{"formula": "bare Al(111)", "case": "F atom (in C4F4; bonded to C; one of 4 alike) of reacted hexafluorobutadiene (split into 2 × F (on Al) and C4F4 (on Al)), coverage 0.91 per nm²", "xc": "r2SCAN+rVV10", "remark": "other products may be lower", "F-C bond distance [Å]": 1.40, "vertical position with respect to the top non-H surface atom prior to adsorption [Å]": 2.9}
{"formula": "hydroxylated wurtzite ZnO(0001) surface at a bridging OH coverage of 5.6 nm⁻²", "case": "band of the bend of OH bonded to Mo and Zn (mixed with the Mo-O stretch of OH bonded to Mo and Zn; the lower in wavenumber of 2 such; one mode per cell) at the reacting site after the step O-H* + MoO2Cl2 → O-MoO2Cl* + HCl, in-plane cell area of 1.1 nm²", "xc": "r2SCAN+rVV10", "remark": "such values missed their lab check in r2SCAN+rVV10; the slab has an unscreened polarization field; the product may have lower forms", "band position (harmonic approximation) [cm⁻¹]": 516}
{"formula": "bare ruthenium (0001) substrate", "case": "band of the symmetric stretch of H bonded to Ru and Si (mixed with the antisymmetric stretch of H bonded to Ru and Si; 2 modes per cell) at the reacting site before the step SiH2Cl* → SiH2* + Cl* (earlier: SiH2Cl2 dissociates at its bond to Cl), in-plane cell area of 1.0 nm²", "xc": "r2SCAN+rVV10", "remark": "two H had left the Si atom beforehand, which the equation doesn't show", "weight of the assigned motion in the band [%]": 67}
{"formula": "CH3C(C)O/Pt(111)", "xc": "RPBE//rev-vdW-DF2", "remark": "the same calculation in rev-vdW-DF2 missed its lab check", "formation energy relative to CH4(g), H2O(g) and H2(g) [eV]": 4.04}
{"formula": "periclase (MgO)", "case": "B–Na complex (B_Mg–Na_Mg), charge -1, Cs symmetry, atom: the defect's Na, with 6 O and 1 B as neighbours", "xc": "r²SCAN", "highest single-atom vibrational wavenumber with all other atoms frozen [cm⁻¹]": 391, "Einstein wavenumber along the intermediate principal axis (all other atoms fixed) [cm⁻¹]": 355, "lowest vibrational wavenumber from the single-atom partial Hessian (all other atoms frozen) [cm⁻¹]": 319}
{"formula": "NH3-aided hydrolytic Si-O bond rupture in Si(OH)3-OGe(OH)3 in water, a cluster model of SiGe's oxide", "case": "plus 3 explicit H2O, etchant conc. 1 M, proceeding associatively", "xc": "ωB97M-V/C-PCM//B3LYP-D4", "remark": "this method missed its lab check; the change with temperature is unreliable", "log10 k (Eyring, per bond, k in s⁻¹, 80 °C, 1 M etchant)": 1.9}
{"formula": "amorphous ZrO2 on amorphous Al2O3", "case": "O atom (bonded to 3 Zr at 1.99 to 2.12 Å; 2.6 Å from the defect's centre; 1.5 Å into the amorphous ZrO2 from the interface) at an O vacancy (charge +2; 1.9 Å into the amorphous ZrO2 from the interface) in a stack", "xc": "r2SCAN ΔSCF on HSE06 geometries", "remark": "atoms' shifts narrowly missed their lab check; one small model of the interface; includes a wider rearrangement of the stack; atoms move off their sites; the defect has rebonded away from its first site", "O 1s core-electron binding energy shift (ΔCEBE), zeroed at the interior average of the amorphous ZrO2 film without the defect [eV]": 0.65}
{"formula": "α-cristobalite SiO2(101) surface with 4.9 single silanol groups per nm²", "case": "band of the antisymmetric C-H stretch of CH3 bonded to N (the higher in wavenumber of 2 such; 6 modes per cell) at the reacting site after the step Zr-O-H* + Hf(NMe2)4 → Zr-O-Hf(NMe2)3* + HNMe2 (earlier: ZrCl4 binds at O-H and loses Cl as HCl, then H2O replaces the grafted group's Cl with OH, releasing HCl (three times)), in-plane cell area of 1.6 nm²", "xc": "r2SCAN+rVV10", "remark": "such values missed their lab check in r2SCAN+rVV10; the product may have lower forms", "lowest harmonic normal-mode frequency within the band [cm⁻¹]": 3023, "maximum harmonic wavenumber among the band's modes [cm⁻¹]": 3095}
{"formula": "wurtzite CdS, space group P6₃mc (No. 186), doped with I at 2.78% of the S sites (5.5×10^20 cm^-3)", "case": "neutral dopants in a periodic supercell, lattice constants fixed at the undoped r2SCAN+rVV10 values, without SOC", "xc": "LAK on r2SCAN geometries", "remark": "not checked against measurements", "n/N_D": 1}
{"formula": "clean C54-TiSi2(001)", "case": "surface Ti atom (bonded to 6 Si, and to N, O and C of the adsorbate; level with the adsorbate-free surface's top heavy atom) beside reacted Co(CO)3(NO) (split into C3CoO3 (on Si and Ti), N (on Si and Ti) and O (on Si and Ti)), coverage 0.64 × 10¹⁴ cm⁻²", "xc": "RPBE ΔSCF on r2SCAN+rVV10 geometries", "remark": "its lab check passed, but had no case like this; the thin slab distorts; the surface is metastable, as it has a lower form; other products may be lower", "Ti 2p3/2 BE shift from the substrate signal [eV]": 0.68}
{"formula": "non-crystalline Ni48Al12N40", "case": "melt-quench structure, spins initialised parallel", "xc": "r2SCAN on PBEsol geometries", "remark": "some light atoms bonded to each other; partly a metal with trapped N2 molecules; its elements have begun to separate, so it may depend on the cell's size; not fully relaxed; this functional tends to overestimate metals' moments; a learned potential made the glass", "DOS(E_F) [states/(eV atom)]": 0.46}
{"formula": "supported Zn_6 cluster on a single layer of MoTe2", "case": "unreacted with the surface", "xc": "r2SCAN+rVV10", "remark": "this method missed its lab check; a larger cell may hold a lower, longer shape", "ΔE(upright or heaped − flat-lying) [eV]": 0.00}